DFT results

## Ba4BiP [P4/mmm], neutral Bi vacancy, 24-atom cell, chemical potentials of the pure elements
WC results
remark: doubtful: it includes the strain energy of another functional's geometry
formation energy E_f: 4.45 eV